Simulation summary

the reaction MoH(Cp)* → Mo(Cp)* + H* on Mo(321) was studied in rev-vdW-DF2, where its Mo-H bond length in the transition state (breaking bond) equals 2.37 angstrom, its magnitude of the TS imaginary frequency with the slab atoms held fixed equals 565 cm⁻¹, its Bader charge on the adsorbate in the transition state (net) equals -1.41 e and its ZPE correction to the forward barrier equals -0.07 eV.

Within rev-vdW-DF2, the reaction MoH2(Cp)* → MoH(Cp)* + H* on Si-terminated hexagonal MoSi2(10-11) is found to have a Mo-H bond length in the transition state (breaking bond) of 2.47 angstrom, a magnitude of the TS imaginary frequency with the slab atoms held fixed of 568 cm⁻¹, a Bader charge on the adsorbate in the transition state (net) of -0.02 e and a ZPE correction to the forward barrier of -0.05 eV.

the reaction MoH2(Cp)* → MoH(Cp)* + H* on Mo/N-terminated β-Mo2N(001) was studied in rev-vdW-DF2, where its Mo-H bond length in the transition state (breaking bond) equals 3.20 angstrom, its magnitude of the TS imaginary frequency with the slab atoms held fixed equals 387 cm⁻¹, its Bader charge on the adsorbate in the transition state (net) equals -0.56 e and its ZPE correction to the forward barrier equals -0.07 eV.